HfSSe, neutral Se-on-S antisite in a sheet, 36-atom cell, from the pure elements
functional: DFT (PBE)
formation energy: 0.4 eV

Ir₂Pd [I4/mmm, no. 139], (100) face, 6.9-Å-thick slab
functional: PET-OMAD-S (machine-learned potential)
surface energy: 2.7 J/m2

HfPtSi [Pnma, no. 62], (010) face, 5.8-Å-thick slab
functional: DFT (PBEsol)
surface energy: 2.5 J/m2

Cu₂SnS₃ [Cc, no. 9], (010) face, 11.4-Å-thick slab
functional: r2SCAN+rVV10
remark: doubtful: it includes the strain energy of another functional's geometry
surface energy: 0.7 J/m2

In₂Al₂N₃P [Cm, no. 8], (010) face, 5.3-Å-thick slab
functional: DFT (PBEsol)
electron affinity: 4.5 eV

cubic perovskite CsCdF₃ [Pm3̄m, no. 221], neutral interstitial Cu atom, 40-atom cell, μ_i = μ_i(pure element)
functional: r2SCAN meta-GGA
formation energy: 4.4 eV

MoSiC₂ [P3m1, no. 156], Nb substitutional on Mo, 25% Nb-doped
functional: DFT (PBE)
density of states within about 0.4 eV of the Fermi level: 0.316 states/eV per atom

WSSe [P3m1], sheet, 1 layer
functional: PBE+D3(BJ)
remark: doubtful
electron affinity: 3.9 eV

InGa3P4 [Cm], (010) surface, 7.8 Å film
functional: PBE+D3(BJ)
ionization potential: 5.3 eV

ordered Sc₀.₅In₀.₅N [R3̄m, no. 166]
functional: r2SCAN meta-GGA
electron effective mass: 0.73 m_e

K₂Au₃ [Immm, no. 71], (100) face, 9.7-Å-thick slab
functional: DFT (PBEsol)
density of states within about 0.2 eV of the Fermi level: 0.170 states/eV per atom

LiFeAs [P4/nmm, no. 129], neutral As-site vacancy, supercell size: 24 atoms
functional: DFT (PBE)
remark: doubtful
density of states within about 0.4 eV of the Fermi level: 0.539 states/eV per atom
spin polarisation near the Fermi level: -6.38 %
net spin moment of the cell: 4.605 μB
largest spin moment on one atom: 2.031 μB

MoSeTe [R3m]
functional: HSE06@PBE
calculated smallest direct gap: 1.963 eV

CsRbGeF₆ [F4̄3m, no. 216]
functional: DFT (PBE)
transverse speed of sound in a polycrystal: 1.286 km/s
elastic Debye temperature: 157.6 K

VGeSn [Fdd2, no. 43], (010) face, 4.5-Å-thick slab
functional: r2SCAN meta-GGA
magnetic moment: 0.1 μB/atom

NaCl-type SnSe, Bi substitutional on Sn, 25% Bi-doped
functional: optB88-vdW
calculated gap between filled and empty levels: 0.000 eV

W₃MoTe₇Se [Pm, no. 6]
functional: PBE+D3(BJ)
density: 9.288 g/cm³
mean distance to the nearest neighbour: 2.716 Å
lattice constant a: 6.200 Å
lattice constant b: 3.454 Å
lattice constant c: 13.53 Å
β of the conventional cell: 91.90 °

ZnSnBr₆ [R3, no. 146], 2D slab, number of layers: 2
functional: PBE+D3
cleavage energy: 0.2 J/m2

TaNbC2 [R-3m], neutral Ta-on-Nb antisite, 28-atom cell
functional: DFT (PBE)
mean outward shift of the defect site's first shell of neighbours: -0.016 Å
largest shift of a host atom: 0.019 Å

Zr₅Al₂C₃ [R3̄m, no. 166]
functional: SCAN
remark: doubtful: it includes the strain energy of another functional's geometry
formation energy: -0.8 eV/atom

TiSiGe [Fdd2], (100) surface, 4.9 Å film
functional: r2SCAN meta-GGA
density of states within about 0.2 eV of the Fermi level: 0.456 states/eV per atom

KLaAl8 [C2/m]
functional: PET-OMat-S (machine-learned potential)
remark: without LO-TO splitting
highest zone-center phonon: 365 cm-1

ordered GaP₀.₅As₀.₅ [P3m1, no. 156], (112̄0) face, 5.9-Å-thick slab
functional: DFT (PBEsol)
ionization potential: 5.5 eV

Ge₅SiP₆ [Cm, no. 8]
functional: PBE+D3(BJ)
calculated band gap: 0.3 eV